crystal; symmetry; system; method; remark; result
amorphous SiOₓ with x = 1.5 (modelled as Si44O66); -; one Ar atom, at one cell's lowest site, centred 3.36 Å from the nearest atom of the undisturbed glass, closest contact Ar to O 3.38 Å, at rest; r2SCAN+rVV10; the glass is a bond-switching model; "Bader charge on Ar 0.00 e; greatest distance moved by any atom of the glass 0.02 angstrom; strain energy stored in the glass 0.00 eV"
hexagonal Ti5Si3; P6_3/mcm, No. 193; Ar_{i} diffusion, at the highest saddle for diffusion in three dimensions, Ar next to 5 Ti and 2 Si, host Ti/Si displaced off the lattice sites; DFT (r2SCAN); -; "Bader charge on Ar -0.41 e; Bader atomic volume of argon 14.6 Å³"
Na2Si2O5 in non-crystalline form; -; one Ar atom, at one cell's lowest site, centred 2.63 Å from the nearest atom of the undisturbed glass, closest contact Ar to Na 2.80 Å, at rest; r2SCAN+rVV10; a learned potential made the glass; "Bader charge on Ar -0.02 e; greatest distance moved by any atom of the glass 0.26 angstrom; strain energy stored in the glass 0.09 eV"